First-principles data

amorphous InGaZnO4 (a-InGaZnO4), Zn atom (neighbours O at 1.90, 1.99 and 1.99 Å; nearest metal Zn at 2.65 Å; 1.78 Å from the defect) at an O vacancy (charge +1; the missing O was bonded to 1 Ga and 3 Zn; nearest metals Zn at 1.8 Å, Zn at 1.9 Å, Zn at 2.6 Å, Ga at 3.0 Å and In at 3.4 Å)
functional: HSE06 on r²SCAN geometries
remark: not checked against measurements; a learned potential made the glass; the isotropic part lacks core polarization; this form is never the stable one in HSE06
isotropic part of the ⁶⁷Zn hyperfine interaction: 229 MHz
⁶⁷Zn hyperfine coupling Axx (smallest-magnitude principal value): 218 MHz
intermediate-magnitude principal value of the ⁶⁷Zn hyperfine tensor: 222 MHz
largest-magnitude principal value of the ⁶⁷Zn hyperfine tensor: 248 MHz

amorphous Ga-Zn oxide (Ga:Zn = 1:1), Zn atom (neighbours O at 1.93, 1.98, 1.99, 2.30 and 2.37 Å; H at 1.68 Å; nearest metal Zn at 3.00 Å; 1.68 Å from the defect) at interstitial H (charge 0; as H on metal; nearest metals Zn at 1.7 Å, Zn at 2.4 Å, Ga at 2.6 Å, Zn at 2.9 Å and Ga at 3.0 Å)
functional: HSE06 on r²SCAN geometries
remark: a learned potential made the glass; the isotropic part lacks core polarization; this form is never the stable one in HSE06
isotropic part of the ⁶⁷Zn hyperfine interaction: -45.6 MHz
⁶⁷Zn hyperfine coupling Axx (smallest-magnitude principal value): -23.3 MHz
intermediate-magnitude principal value of the ⁶⁷Zn hyperfine tensor: -45.7 MHz
largest-magnitude principal value of the ⁶⁷Zn hyperfine tensor: -67.7 MHz

amorphous gallium zinc oxide with an atomic Ga:Zn ratio of 1:5, Zn atom (neighbours O at 1.89 and 1.97 Å; H at 1.58 Å; nearest metal Zn at 3.16 Å; 1.58 Å from the defect) at an O vacancy holding one H (charge 0; as H on metal; the missing O was bonded to 1 Ga and 3 Zn; nearest metals Ga at 1.7 Å, Zn at 2.1 Å, Zn at 2.1 Å, Zn at 2.5 Å and Ga at 3.2 Å)
functional: HSE06 on r²SCAN geometries
remark: not checked against measurements; a learned potential made the glass; the isotropic part lacks core polarization; this form is never the stable one in HSE06
isotropic part of the ⁶⁷Zn hyperfine interaction: -7.9 MHz
⁶⁷Zn hyperfine coupling Axx (smallest-magnitude principal value): -1.6 MHz
intermediate-magnitude principal value of the ⁶⁷Zn hyperfine tensor: -10.6 MHz
largest-magnitude principal value of the ⁶⁷Zn hyperfine tensor: -11.6 MHz

amorphous indium zinc oxide with an atomic In:Zn ratio of 1:5, Zn atom (neighbours O at 1.86, 1.91, 1.98 and 2.09 Å; H at 1.81 Å; nearest metal In at 2.90 Å; 1.81 Å from the defect) at interstitial H (charge 0; as H on metal; nearest metals Zn at 1.8 Å, In at 2.0 Å, Zn at 2.8 Å, Zn at 2.9 Å and Zn at 3.0 Å)
functional: r2SCAN
remark: a learned potential made the glass; the structure isn't a minimum in HSE06; the isotropic part lacks core polarization; this form is never the stable one in HSE06
isotropic part of the ⁶⁷Zn hyperfine interaction: -52.0 MHz
⁶⁷Zn hyperfine coupling Axx (smallest-magnitude principal value): -37.8 MHz
intermediate-magnitude principal value of the ⁶⁷Zn hyperfine tensor: -51.8 MHz
largest-magnitude principal value of the ⁶⁷Zn hyperfine tensor: -66.4 MHz

amorphous phase of In-Ga-Zn-O with 1:2:1 cation stoichiometry, Zn atom (neighbours O at 1.98, 1.99, 2.00, 2.23 and 2.34 Å; nearest metal Zn at 2.94 Å; 4.29 Å from the defect) at interstitial H (charge 0; as H on metal; nearest metals Zn at 1.7 Å, Ga at 2.3 Å, Ga at 2.6 Å, Ga at 2.9 Å and Ga at 3.0 Å)
functional: LAK on r²SCAN geometries
remark: a learned potential made the glass; the isotropic part lacks core polarization; this form is never the stable one in HSE06
isotropic part of the ⁶⁷Zn hyperfine interaction: 6.4 MHz
⁶⁷Zn hyperfine coupling Axx (smallest-magnitude principal value): 5.0 MHz
intermediate-magnitude principal value of the ⁶⁷Zn hyperfine tensor: 6.0 MHz
largest-magnitude principal value of the ⁶⁷Zn hyperfine tensor: 8.3 MHz

amorphous phase of In-Ga-Zn-O with 3:1:2 cation stoichiometry, Zn atom (neighbours O at 1.93, 1.99, 2.02 and 2.10 Å; H at 1.90 Å; nearest metal Zn at 2.89 Å; 1.9 Å from the defect) at interstitial H (charge 0; as H on metal; nearest metals Zn at 1.7 Å, Zn at 1.9 Å, In at 2.7 Å, Ga at 3.1 Å and In at 3.3 Å)
functional: r2SCAN
remark: a learned potential made the glass; the structure isn't a minimum in HSE06; the isotropic part lacks core polarization; this form is never the stable one in HSE06
isotropic part of the ⁶⁷Zn hyperfine interaction: -37.9 MHz
⁶⁷Zn hyperfine coupling Axx (smallest-magnitude principal value): -27.7 MHz
intermediate-magnitude principal value of the ⁶⁷Zn hyperfine tensor: -39.7 MHz
largest-magnitude principal value of the ⁶⁷Zn hyperfine tensor: -46.2 MHz

amorphous phase of In-Ga-Zn-O with 2:1:2 cation stoichiometry, Zn atom (neighbours O at 1.97, 1.99 and 1.99 Å; H at 1.86 Å; nearest metal Ga at 2.57 Å; 1.86 Å from the defect) at an O vacancy holding one H (charge 0; as H on metal; the missing O was bonded to 2 In and 2 Zn; nearest metals Zn at 1.9 Å, In at 2.1 Å, In at 2.3 Å, Zn at 2.4 Å and Ga at 2.7 Å)
functional: HSE06 on r²SCAN geometries
remark: not checked against measurements; a learned potential made the glass; it may ionize in a larger cell; the isotropic part lacks core polarization; this form is never the stable one in HSE06
isotropic part of the ⁶⁷Zn hyperfine interaction: 33.0 MHz
⁶⁷Zn hyperfine coupling Axx (smallest-magnitude principal value): 22.3 MHz
intermediate-magnitude principal value of the ⁶⁷Zn hyperfine tensor: 28.8 MHz
largest-magnitude principal value of the ⁶⁷Zn hyperfine tensor: 47.8 MHz

amorphous phase of In-Ga-Zn-O with 1:3:6 cation stoichiometry, Zn atom (neighbours O at 1.96, 2.01, 2.15, 2.20 and 2.41 Å; H at 1.81 Å; nearest metal Zn at 2.82 Å; 1.81 Å from the defect) at interstitial H (charge 0; as H on metal; nearest metals Zn at 1.8 Å, Zn at 1.8 Å, Ga at 2.9 Å, Ga at 2.9 Å and Zn at 3.2 Å)
functional: r2SCAN
remark: a learned potential made the glass; the structure isn't a minimum in HSE06; the isotropic part lacks core polarization; this form is never the stable one in HSE06
isotropic part of the ⁶⁷Zn hyperfine interaction: -19.0 MHz
⁶⁷Zn hyperfine coupling Axx (smallest-magnitude principal value): -3.1 MHz
intermediate-magnitude principal value of the ⁶⁷Zn hyperfine tensor: -25.3 MHz
largest-magnitude principal value of the ⁶⁷Zn hyperfine tensor: -28.6 MHz

amorphous phase of In-Ga-Zn-O with 1:1:4 cation stoichiometry, Zn atom (neighbours O at 1.98, 2.08, 2.09 and 2.16 Å; nearest metal Zn at 2.75 Å; 1.79 Å from the defect) at an O vacancy (charge +1; the missing O was bonded to 2 Ga and 1 Zn; nearest metals Ga at 1.6 Å, Zn at 1.8 Å, Ga at 2.0 Å, Ga at 3.3 Å and Ga at 3.4 Å)
functional: LAK on r²SCAN geometries
remark: not checked against measurements; a learned potential made the glass; it may ionize in a larger cell; the isotropic part lacks core polarization; this form is never the stable one in HSE06
isotropic part of the ⁶⁷Zn hyperfine interaction: 82.0 MHz
⁶⁷Zn hyperfine coupling Axx (smallest-magnitude principal value): 74.0 MHz
intermediate-magnitude principal value of the ⁶⁷Zn hyperfine tensor: 79.0 MHz
largest-magnitude principal value of the ⁶⁷Zn hyperfine tensor: 91.0 MHz

amorphous indium zinc oxide with an atomic In:Zn ratio of 1:3, Zn atom (neighbours O at 1.91, 1.95 and 1.96 Å; nearest metal Zn at 2.84 Å; 2.03 Å from the defect) at an O vacancy (charge +1; the missing O was bonded to 1 In and 3 Zn; nearest metals Zn at 1.9 Å, Zn at 2.0 Å, Zn at 2.1 Å, In at 2.2 Å and Zn at 3.1 Å)
functional: HSE06 on r²SCAN geometries
remark: not checked against measurements; a learned potential made the glass; it may ionize in a larger cell; the isotropic part lacks core polarization; this form is never the stable one in HSE06
isotropic part of the ⁶⁷Zn hyperfine interaction: 68.1 MHz
⁶⁷Zn hyperfine coupling Axx (smallest-magnitude principal value): 60.8 MHz
intermediate-magnitude principal value of the ⁶⁷Zn hyperfine tensor: 64.1 MHz
largest-magnitude principal value of the ⁶⁷Zn hyperfine tensor: 79.3 MHz

amorphous gallium zinc oxide with an atomic Ga:Zn ratio of 1:2, Zn atom (neighbours O at 1.89, 1.95 and 1.96 Å; nearest metal Ga at 2.94 Å; 3.89 Å from the defect) at an O vacancy (charge +1; the missing O was bonded to 1 Ga and 3 Zn; nearest metals Ga at 1.9 Å, Zn at 2.2 Å, Zn at 2.3 Å, Zn at 2.5 Å and Zn at 3.5 Å)
functional: HSE06 on r²SCAN geometries
remark: not checked against measurements; a learned potential made the glass; it may ionize in a larger cell; the isotropic part lacks core polarization; this form is never the stable one in HSE06
isotropic part of the ⁶⁷Zn hyperfine interaction: 24.6 MHz
⁶⁷Zn hyperfine coupling Axx (smallest-magnitude principal value): 23.9 MHz
intermediate-magnitude principal value of the ⁶⁷Zn hyperfine tensor: 24.3 MHz
largest-magnitude principal value of the ⁶⁷Zn hyperfine tensor: 25.5 MHz

amorphous phase of In-Ga-Zn-O with 1:1:2 cation stoichiometry, Zn atom (neighbours O at 1.90, 1.96 and 2.00 Å; nearest metal Zn at 2.56 Å; 1.77 Å from the defect) with the most spin in its sphere at an O vacancy (charge +1; the missing O was bonded to 1 In, 1 Ga and 2 Zn; nearest metals Zn at 1.8 Å, Zn at 2.1 Å, In at 2.1 Å, Ga at 2.4 Å and Zn at 3.5 Å)
functional: LAK on r²SCAN geometries
remark: not checked against measurements; a learned potential made the glass; it may ionize in a larger cell; the isotropic part lacks core polarization; this form is never the stable one in HSE06
isotropic part of the ⁶⁷Zn hyperfine interaction: 206 MHz
⁶⁷Zn hyperfine coupling Axx (smallest-magnitude principal value): 193 MHz
intermediate-magnitude principal value of the ⁶⁷Zn hyperfine tensor: 199 MHz
largest-magnitude principal value of the ⁶⁷Zn hyperfine tensor: 227 MHz

amorphous Ga-Zn oxide (Ga:Zn = 2:1), Zn atom (neighbours O at 1.86, 1.86 and 1.92 Å; H at 1.68 Å; nearest metal Zn at 3.08 Å; 1.68 Å from the defect) at interstitial H (charge 0; as H on metal; nearest metals Zn at 1.7 Å, Zn at 2.8 Å, Ga at 3.2 Å, Ga at 3.3 Å and Ga at 3.4 Å)
functional: r2SCAN
remark: a learned potential made the glass; the isotropic part lacks core polarization; this form is never the stable one in HSE06
isotropic part of the ⁶⁷Zn hyperfine interaction: -82.0 MHz
⁶⁷Zn hyperfine coupling Axx (smallest-magnitude principal value): -50.0 MHz
intermediate-magnitude principal value of the ⁶⁷Zn hyperfine tensor: -91.0 MHz
largest-magnitude principal value of the ⁶⁷Zn hyperfine tensor: -106 MHz

amorphous phase of In-Ga-Zn-O with 2:1:3 cation stoichiometry, Zn atom (neighbours O at 1.93, 1.95, 1.98 and 2.36 Å; H at 1.78 Å; nearest metal Zn at 2.69 Å; 1.78 Å from the defect) at interstitial H (charge 0; as H on metal; nearest metals Zn at 1.7 Å, Zn at 1.8 Å, Zn at 2.1 Å, Zn at 3.5 Å and Ga at 3.5 Å)
functional: r2SCAN
remark: a learned potential made the glass; the structure isn't a minimum in HSE06; the isotropic part lacks core polarization; this form is never the stable one in HSE06
isotropic part of the ⁶⁷Zn hyperfine interaction: -36.4 MHz
⁶⁷Zn hyperfine coupling Axx (smallest-magnitude principal value): -26.8 MHz
intermediate-magnitude principal value of the ⁶⁷Zn hyperfine tensor: -36.3 MHz
largest-magnitude principal value of the ⁶⁷Zn hyperfine tensor: -46.0 MHz